In-Ga-Zn oxide (amorphous, 5:1:3 metal atomic ratio), In atom (bonded to 5 O; to 6 O without the defect; 2.70 Å from the defect) at interstitial H (charge -1; as a hydroxyl; nearest metals In at 2.5 Å, In at 2.6 Å, In at 2.6 Å, In at 2.7 Å and Zn at 3.4 Å) / r²SCAN (remark: such values missed their lab check, which had only other elements; a learned potential made the glass; it may ionize in a larger cell; metals trap two of the electrons, and in HSE06 such forms are almost never as stable as charge +1; includes a lasting rearrangement of the glass) / ¹¹⁵In nuclear quadrupole coupling constant (C_Q): 190 MHz / η_Q: 0.49
In-Ga-Zn oxide (amorphous, 4:1:1 metal atomic ratio), In atom (bonded to 6 O at 2.10 to 2.35 Å), defect-free, melt-quenched sample 3 / HSE06 on r²SCAN geometries (remark: such values missed their lab check, which had only other elements; a learned potential made the glass) / ¹¹⁵In nuclear quadrupole coupling constant (C_Q): 169 MHz